Simulation summary

With GGA-PBEsol, we obtain for the La-Pt-Pd-In compound LaPtPdIn<sub>2</sub> (P4/nmm) (under +0.75% shear between [110] and [001]) a mean distance to the nearest neighbour of 2.791 Å, a shortest distance from Pt to its first shell of neighbours of 2.664 Å and a longest distance from Pt to its first shell of neighbours of 2.799 Å.
With r²SCAN, we obtain for U3Si2Ge2 (I4/mmm) (remark: doubtful: it includes the strain energy of another functional's geometry) a formation energy of -0.18 eV/atom.